## NbMoSeTe3 in P3m1, trigonal, -3% biaxial strain in the (0001) plane
HSE06 hybrid DFT results
density of states within about 0.2 eV of the Fermi energy: 0.144 states/eV per atom
spin polarisation in the vicinity of the Fermi level: -34.65 %
highest spin moment of any atom: 0.544 Bohr magnetons

## Cu3Ni3Sn2 in Fmmm, +3% biaxial strain in the (100) plane, other dimensions held
WC results
density of states within about 0.2 eV of the Fermi energy: 0.611 states/eV per atom

## CaYSn2 in P4/mmm
HSEsol results
remark: doubtful: the k-mesh, or the interpolation on it, may be too coarse
density of states within about 0.2 eV of the Fermi energy: 0.505 states/eV per atom
average electron speed at the Fermi level: 7.203 10⁵ m/s

## MgAgAl in Cmcm, orthorhombic, on the lattice of MgCuAl
HSE06 hybrid DFT results
density of states within about 0.2 eV of the Fermi energy: 0.257 states/eV per atom

## Ta3ZrVN5 in P3m1, trigonal, on the lattice of Ta3NbVN5
DFT-LDA results
density of states within about 0.2 eV of the Fermi energy: 0.230 states/eV per atom

## InGa2N2As in Imm2, orthorhombic, +0.75% biaxial strain in the (001) plane
DFT-LDA results
density of states within about 0.2 eV of the Fermi energy: 0.149 states/eV per atom
strain energy E_s: 0.794 meV/atom
⟨σ_∥⟩ (tension positive): 1.034 GPa

## TiHf2B6 in P6/mmm, hexagonal
r2SCAN meta-GGA results
density of states within about 0.2 eV of the Fermi energy: 0.095 states/eV per atom
Hill-averaged shear modulus G_H: 256.1 GPa
Young's modulus (Voigt–Reuss–Hill average): 578.3 GPa
elastic stiffness coefficient c11: 638.5 GPa
elastic stiffness coefficient c12: 64.79 GPa
elastic stiffness coefficient c13: 119.3 GPa

## Co3Ga2Ge in Cmmm, orthorhombic
r2SCAN+rVV10 results
density of states within about 0.2 eV of the Fermi energy: 0.337 states/eV per atom
spin polarisation in the vicinity of the Fermi level: 27.35 %
highest spin moment of any atom: 0.746 Bohr magnetons

## Ca3Mg2Al in P4/mmm, tetragonal
optB88-vdW results
density of states within about 0.2 eV of the Fermi energy: 0.698 states/eV per atom

## gallium antimonide in Fm-3m, cubic
HSE06 hybrid DFT results
density of states within about 0.2 eV of the Fermi energy: 0.490 states/eV per atom
average electron speed at the Fermi level: 13.41 10⁵ m/s

## NbSiAs in P4/nmm, -3% biaxial strain in the (110) plane
DFT (PBEsol) results
density of states within about 0.2 eV of the Fermi energy: 0.186 states/eV per atom
isotropically averaged Drude plasma energy: 2.453 eV
strain energy E_s: 40.28 meV/atom
⟨σ_∥⟩ (tension positive): -14.49 GPa

## TaW3N4 in Amm2, orthorhombic
DFT-LDA results
density of states within about 0.2 eV of the Fermi energy: 0.451 states/eV per atom

## α-tungsten carbide
r2SCAN+SOC results
density of states within about 0.2 eV of the Fermi energy: 0.133 states/eV per atom

## ScHfRh2 in Fm-3m, cubic
DFT (PBEsol) results
density of states within about 0.2 eV of the Fermi energy: 0.759 states/eV per atom
average electron speed at the Fermi level: 4.667 10⁵ m/s

## Ga3PSb2 in P3m1, at 0.5 GPa
mBEEF results
remark: doubtful: the cell may not be fully relaxed
density of states within about 0.2 eV of the Fermi energy: 0.028 states/eV per atom

## NbRu2Ni in P4/mmm, tetragonal
DFT (PBEsol) results
density of states within about 0.2 eV of the Fermi energy: 0.840 states/eV per atom
average electron speed at the Fermi level: 4.254 10⁵ m/s
Hill-averaged shear modulus G_H: 137.1 GPa
Young's modulus (Voigt–Reuss–Hill average): 352.9 GPa
elastic stiffness coefficient c11: 413.9 GPa
elastic stiffness coefficient c12: 186.9 GPa

## B3AlP2As2 in R3m
HSE06 hybrid DFT results
density of states within about 0.2 eV of the Fermi energy: 0.061 states/eV per atom

## IrNiSi4 in R-3m, rhombohedral
r2SCAN meta-GGA results
density of states within about 0.2 eV of the Fermi energy: 0.181 states/eV per atom
isotropically averaged Drude plasma energy: 5.090 eV
in-plane Drude plasma frequency: 5.270 eV
intraband plasma energy for polarisation parallel to the c axis: 4.710 eV
mean ρ_0 × λ over crystal directions: 17.34 10⁻¹⁶ Ω m²
basal-plane ρλ: 16.44 10⁻¹⁶ Ω m²

## Hf2InN in P63/mmc, hexagonal, +3% biaxial strain in the (11-20) plane
optB88-vdW results
density of states within about 0.2 eV of the Fermi energy: 0.377 states/eV per atom

## MoRu3 in P63/mmc, hexagonal
AM05 results
density of states within about 0.2 eV of the Fermi energy: 0.915 states/eV per atom

## YCoSi2 in Cmcm, orthorhombic
AM05+SOC results
density of states within about 0.2 eV of the Fermi energy: 0.497 states/eV per atom

## Zr3Zn in Pm-3m, cubic
r2SCAN meta-GGA results
density of states within about 0.2 eV of the Fermi energy: 0.866 states/eV per atom
isotropically averaged Drude plasma energy: 3.605 eV
mean ρ_0 × λ over crystal directions: 15.41 10⁻¹⁶ Ω m²

## SrNiPtZn2 in Cmcm, orthorhombic
r2SCAN meta-GGA results
remark: doubtful
density of states within about 0.2 eV of the Fermi energy: 0.330 states/eV per atom

## Sc3AlO in Pm-3m
vdW-DF3-opt2 results
density of states within about 0.2 eV of the Fermi energy: 0.652 states/eV per atom